DFT results

Compound, Case, Method, Remark, Polar displacement of the metals along the metal-oxygen chain axis [Å]
an NbOI2-type monolayer of NbOBr2, "at -2% strain along the halogen-bridged axis with the other axis held, relaxed from a polar start", r2SCAN+rVV10, this method missed its lab check, 0.113
two-dimensional NbOCl2 monolayer with the NbOI2-type lattice, "at -2% strain along the halogen-bridged axis with the other axis held, relaxed from a polar start", LDA, the same calculation in r2SCAN+rVV10 missed its lab check, 0.064
monolayer NbOI2 in the NbOI2-type structure, "+2% in-plane biaxial strain, relaxed starting from a polar phase", r²SCAN, the same calculation in r2SCAN+rVV10 missed its lab check, 0.202